First-principles data

RuCoCu₂ (space group #123)
functional: r2SCAN
total magnetic moment per atom: 0.77 Bohr magnetons per atom

(101̄0)-oriented CaNi₂ surface (space group #194), 4.3 Å film
functional: HSE06
total magnetic moment per atom: 0.44 Bohr magnetons per atom

(010)-oriented Hf₂Co₄Ga₃ surface (space group #12), 8.6 Å film
functional: r2SCAN
total magnetic moment per atom: 0.44 Bohr magnetons per atom

(010)-oriented KRuPb₂O₆ surface (space group #14), 12.5 Å film
functional: r2SCAN
total magnetic moment per atom: 0.17 Bohr magnetons per atom

(112̄0)-oriented Mn₂ZnC surface (space group #160), 7.0 Å film
functional: PBEsol
total magnetic moment per atom: 0.94 Bohr magnetons per atom

(010)-oriented FeCo₆Ga₅ surface (space group #65), 18.1 Å film
functional: PBEsol
remark: doubtful
total magnetic moment per atom: 0.46 Bohr magnetons per atom

Ti₂MnTe₆ (space group #12), 2D slab, 2 layers
functional: LDA
total magnetic moment per atom: 0.34 Bohr magnetons per atom

Ca₂CuFeO₃S, film, in (100) orientation,, about 8 Å thick, with Mn for the outermost Fe
functional: HSE12s
total magnetic moment per atom: 0.56 Bohr magnetons per atom

(101̄0)-oriented Fe₆SiGe₂ surface (space group #189), 22.3 Å film
functional: HSE06
total magnetic moment per atom: 1.62 Bohr magnetons per atom

Fe₃Co₂Ni₂ (space group #160)
functional: r2SCAN
total magnetic moment per atom: 1.92 Bohr magnetons per atom

CoNiCuAl₃ (space group #99)
functional: SOGGA
total magnetic moment per atom: 0.06 Bohr magnetons per atom

(100)-oriented NpRh₂Ge₂ surface (space group #139), 6.1 Å film
functional: PBEsol
total magnetic moment per atom: 0.85 Bohr magnetons per atom

MnGa2O4 (space group C2/m), (010) surface, 7.5 Å film
functional: PBEsol
remark: not the ground state
total magnetic moment per atom: 0.71 Bohr magnetons per atom

GdVO3 (space group Pnma), (100) surface, 8.4 Å film
functional: HSE06
remark: not the ground state
total magnetic moment per atom: 1.80 Bohr magnetons per atom

CrGeO4 (space group I41md), (110) surface, 8.8 Å film
functional: HSEsol
total magnetic moment per atom: 0.33 Bohr magnetons per atom

(010)-oriented fergusonite SmNbO₄ surface, 5.5 Å film
functional: r2SCAN
total magnetic moment per atom: 0.83 Bohr magnetons per atom